DFT results

cubic CaS(100) on an orthorhombic SrZrO₃(001) substrate, coincidence cell 3
functional: r2SCAN+rVV10 with HSE06 band edges
valence band offset (CaS relative to SrZrO₃): 1.88 eV
conduction band offset (CaS relative to SrZrO₃): -0.0299 eV

P42/mnm SnO2(100) on C2/m As2Te3(001)
functional: r2SCAN+rVV10 with HSE06 band edges
valence band offset (SnO₂ relative to As₂Te₃): -3.26 eV
conduction band offset (SnO₂ relative to As₂Te₃): -1.07 eV

cubic BeS(110) on an orthorhombic AlInN₂(100) [wurtzite (11-20)] substrate
functional: r2SCAN+rVV10 with HSE06 band edges
valence band offset (BeS relative to AlInN₂): 0.0553 eV
conduction band offset (BeS relative to AlInN₂): 1.62 eV

cubic ZnTe(110) on a chalcopyrite CuAlTe₂(110) substrate
functional: r2SCAN+rVV10 with HSE06 band edges
valence band offset (ZnTe relative to CuAlTe₂): -0.165 eV
conduction band offset (ZnTe relative to CuAlTe₂): -0.242 eV

vacancy-ordered double perovskite Cs₂ZrCl₆(111) on a cubic Rb₂TeCl₆(111) substrate
functional: r2SCAN+rVV10 with HSE06 band edges
valence band offset (Cs₂ZrCl₆ relative to Rb₂TeCl₆): -1.42 eV
conduction band offset (Cs₂ZrCl₆ relative to Rb₂TeCl₆): 0.428 eV

rhombohedral NaTmS₂(0001) on a TiO₂(110) [P4₂/mnm] substrate
functional: r2SCAN+rVV10 with HSE06 band edges
remark: 4f levels left out
valence band offset (NaTmS₂ relative to TiO₂): 2.58 eV
conduction band offset (NaTmS₂ relative to TiO₂): 2.37 eV

Fm-3m RbBr(110) on P21/c La2SiO5(100), fit 2
functional: r2SCAN+rVV10 with HSE06 band edges
valence band offset (RbBr relative to La₂SiO₅): 0.0154 eV
conduction band offset (RbBr relative to La₂SiO₅): -0.866 eV

Pnma MoO3(100) on Cmc21 Sr2Nb2O7(010)
functional: r2SCAN+rVV10 with HSE06 band edges
valence band offset (MoO₃ relative to Sr₂Nb₂O₇): -2.11 eV
conduction band offset (MoO₃ relative to Sr₂Nb₂O₇): -2.96 eV